DFT results

CuPt-ordered AsGa2Sb (R3m) / r2SCAN+rVV10 / density: 5.48 g/cm^3 / formation energy ΔEcp relative to the most competing phases: 40 meV/atom / cohesive energy: 3.26 eV atom⁻¹ / density of states at the Fermi level: 0.01 per eV per atom